Calculated properties

compound; symmetry; theory; result
rhombohedral Ca4ScTa3N8; #166; r²SCAN; volume 12.2 Å³/atom
orthorhombic YSc2Zn2; #63; r²SCAN; "mean Bader basin volume (Y) 18.0 Å³; mean Bader basin volume (Sc) 15.7 Å³; mean Bader basin volume (Zn) 27.4 Å³"